DFT results

At the r2SCAN+rVV10 level, the etch step Br(g) → Br (on its neighbour Si), with the surface's Si-Si parted (the first reaction of Br• near the Si-Si dimer bond of (*Si)2(*SiF)SiF) on dimer-reconstructed Si(100)-(2×1) surface with each dimer atom capped by one F (1.18 nm² surface cell) (remark: its electronic state is in doubt; other bonds change too; the etchant has already bound at the start; the path was followed in a higher electronic state; the saddle may be that of another motion) shows a ΔE$_{ZPE}$ for the forward barrier, taken from the beginning of the path of -0.03 eV.

At the r2SCAN+rVV10 level, the etch step (*O)TiF3 + HF(g) + H2O(g) → *OH + H2O(g) + TiF4(g) (HF breaking the last Ti-O back bond, with H2O as the proton's relay; once the site has reacted with 2 HF; Ti in place of the reacting Si atom; the site also has a dative bond to *OH) on low-cristobalite SiO$_2$(101) carrying 4.9 single silanol (≡Si–OH) sites per nm² (1.63 nm² surface cell) (remark: the saddle covers only a later part of the step) shows a vibrational zero-point correction to ΔE‡ with respect to the pre-reaction adsorption complex of -0.01 eV.